Q: What does a mean-field microkinetic model on RPBE//rev-vdW-DF2 (worse than guessing on published processes) give for Mo growth on Mo(110) by thermal ALD, half-cycle A: MoOF₄, half-cycle B: H₂ (doses: 10 Pa for 2 s then 100 Pa for 10 s, with 5 s purges) (remark: this model missed its lab check; saturation is unsure, as dense layers rebuild the surface; no growth of Mo; that may be false, as this functional puts deposition too far uphill)?
A: The net growth per cycle (GPC) of Mo at 100 °C is 0.00 atoms/nm², the net growth per cycle (GPC) of Mo at 200 °C is 0.023 atoms/nm² and the net growth per cycle (GPC) of Mo at 400 °C is 0.11 atoms/nm².